When KTlRb₂H₄ (Cmmm, #65) is calculated with BEEF-vdW, the me* is 0.60 mₑ. When VAg₃Te₄ (P4̄3m, #215) (+2% biaxial strain in the (110) plane, other dimensions held) is calculated with DFT (PBEsol), the strain energy per atom is 3.631 meV atom⁻¹ and the average in-plane stress (tensile positive) is 0.912 GPa. When IrCo₃Nb₄ (I4/mmm, #139) (-4.5% uniaxial strain along [110]) is calculated with r2SCAN meta-GGA, the length of lattice vector a is 5.555 Å, the c-axis lattice parameter is 7.480 Å, the mass density is 10.69 g cm⁻³, the average distance from each atom to its closest neighbor is 2.656 Å, the shortest Co–neighbor distance in the first coordination shell is 2.656 Å and the maximum distance from Co to its first-shell neighbors is 2.778 Å. We ran DFT (PBEsol) on TiWVC3 (P3m1) (remark: without LO-TO splitting) and found that its highest Γ-point phonon frequency is 687 cm^-1. We ran DFT (PBEsol) on In2AlBSb4 (P-42m) and found that its D(E) averaged from about 0.4 eV below to about 0.4 eV above EF is 0.099 states/eV per atom, its G_Hill is 26.89 GPa, its E_Hill is 69.34 GPa, its C11 is 80.54 GPa, its C12 is 42.50 GPa and its C13 is 42.02 GPa. When ZnAgMg₆ (I4/mmm, #139) is calculated with PET-OMat-S (machine-learned potential), the V/N is 20.6 Å³/atom. We ran DFT (PBEsol) on SnHgCu₂SeS₂Te (Cm, #8) and found that its D(E) averaged from about 0.4 eV below to about 0.4 eV above EF is 0.160 states/eV per atom, its G_Hill is 21.25 GPa, its E_Hill is 57.39 GPa, its Γ-point frequency of the computational cell's topmost phonon branch is 293.2 cm^-1, its energy of mixing ΔE_mix (reference states: Cu₂HgSnSe₃Te and Cu₂HgSnS₃Te, both in space group Cm) is 8.032 meV atom⁻¹ and its Poisson's ratio νH in the Hill approximation is 0.350. When Co₂RhNb (P4/mmm, #123) is calculated with PET-OMAD-S (machine-learned potential), the bulk modulus B is 227 GPa. We ran DFT (PBEsol) on TaNb2B6 (R-3m) and found that its enthalpy of formation is -0.77 eV per atom. We ran DFT (PBEsol) on VZr₅ (C2/m, #12) and found that its Debye temperature from elastic wave velocities is 244.5 K. We ran EAM (force field) on MoCo2NiAl2 (I4mm) and found that its V/N is 13.8 Å³/atom. When Pb3HgSe2Te2 (R3m) is calculated with HSE06 hybrid DFT, the V/N is 30.9 Å³/atom. When Ru₂MoSi (P4/mmm, #123) is calculated with DFT (PBEsol), the bulk modulus B is 298 GPa. We ran PET-MAD-S 1.6 (machine-learned potential) on KLi2F3 (I4/mmm) (remark: without LO-TO splitting) and found that its highest Γ-point phonon frequency is 500 cm^-1. We ran DFT (PBEsol) on AgZn (P3̄m1, #164) and found that its e-ph resistivity at 300 K (I ∥ ab) is 5.780 μΩ-cm, its c-axis resistivity due to electron-phonon scattering at 300 K is 4.097 μΩ-cm, its electron-phonon coupling strength λ is 0.310 and its electron mean free path λ (300 K) is 19.87 nm. In the lab, AgZn (phase not stated) shows a resistivity of 6.2 μΩ cm (298 K). When Al₅P₂AsSb₂ (I4̄m2, #119) is calculated with PET-MAD-S 1.6 (machine-learned potential), the enthalpy of formation is -0.47 eV per atom.